DFT results

HSE06 ΔSCF on r²SCAN+rVV10 geometries run on hydroxylated α-Al2O3(0001), with 15.3 bridging OH per nm², surface O atom (bonded to H and 2 Al, and to Ga of the adsorbate; donating 2 H bonds to O; 0.2 Å above the adsorbate-free surface's top heavy atom) beside intact adsorbed GaCl3, coverage 0.73 per nm² (remark: its lab check passed, but had no case like this) finished: O 1s BE (vs. E_vac of the adsorbate-free surface, one-point calibration to experiment) = 536.64 eV, O 1s chemical shift referenced to the substrate's own O 1s line = 2.48 eV
HSE06 ΔSCF on r²SCAN+rVV10 geometries run on H-terminated Si(111) (one H per top-layer Si atom), O atom (bonded to 2 Si of the surface) of reacted N2O (split into N2 (with no bond to the surface) and O (on Si)), θ = 0.87 nm⁻² (remark: other products may be lower) finished: O 1s BE (vs. E_vac of the adsorbate-free surface, one-point calibration to experiment) = 535.72 eV
r²SCAN ΔSCF on r²SCAN+rVV10 geometries run on amorphous SiO2 after drying, with 1.4 free OH/nm² and exposed, strained Si centers, surface O atom (bonded to Si, and to Si of the adsorbate; 0.1 Å below the adsorbate-free surface's top heavy atom) beside the adsorbed product of the step O-H* + SiMe3(NMe2) → O-SiMe3* + HNMe2, θ = 0.69 nm⁻² (remark: its lab check passed, but had no case like this; one small patch, and a learned potential made the glass; the surface is metastable, as it has a lower form; the product may have lower forms) finished: O 1s BE (vs. E_vac of the adsorbate-free surface, one-point calibration to experiment) = 537.38 eV, O 1s chemical shift referenced to the substrate's own O 1s line = -0.78 eV, O 1s initial-state shift vs. the substrate line = -0.76 eV, relaxation contribution to the O 1s chemical shift with respect to the substrate peak = -0.02 eV
r²SCAN ΔSCF on r²SCAN+rVV10 geometries run on amorphous HfO2 with a surface OH density of 6.7 nm⁻², surface O atom (bonded to Hf, and to Mo of the adsorbate; 0.8 Å below the adsorbate-free surface's top heavy atom) beside intact adsorbed MoF6, θ = 0.84 nm⁻² (remark: its lab check passed, but had no case like this; one small patch, and a learned potential made the glass; partly dissociated, with a bond stretched by over 18%; a bond of the surface opens; less sure, as electrons probably drifted into a level that the hole pulls down) finished: O 1s BE (vs. E_vac of the adsorbate-free surface, one-point calibration to experiment) = 536.18 eV, O 1s chemical shift referenced to the substrate's own O 1s line = 1.84 eV, relaxation contribution to the O 1s chemical shift with respect to the substrate peak = 0.03 eV
PBEsol ΔSCF on r²SCAN+rVV10 geometries run on amorphous InGaZnO4 with a surface OH density of 6.9 nm⁻², surface O atom (bonded to Ga and In, and to Zn of the adsorbate; 0.3 Å below the adsorbate-free surface's top heavy atom) beside the adsorbed product of the step O-H* + O-ZnEt* → (O)2Zn* + C2H6 (earlier: ZnEt2 binds at O-H and loses Et as C2H6), θ = 0.86 nm⁻² (remark: its lab check passed, but had no case like this; one small patch, and a learned potential made the glass; the surface is metastable, as it has a lower form; the product may have lower forms) finished: O 1s BE (vs. E_vac of the adsorbate-free surface, one-point calibration to experiment) = 535.51 eV, O 1s chemical shift referenced to the substrate's own O 1s line = 0.86 eV
r²SCAN ΔSCF on r²SCAN+rVV10 geometries run on Ir(111), with a quarter layer of O in fcc hollows (2×2), surface O atom (bonded to Ir, and to C of the adsorbate; 0.8 Å above the adsorbate-free surface's top heavy atom) beside intact adsorbed hexafluoroacetylacetone (enol), coverage 0.98 per nm² (remark: its lab check passed, but had no case like this; a bond of the surface opens) finished: O 1s binding energy (referenced to the Fermi level, calibrated to one measured line) = 530.42 eV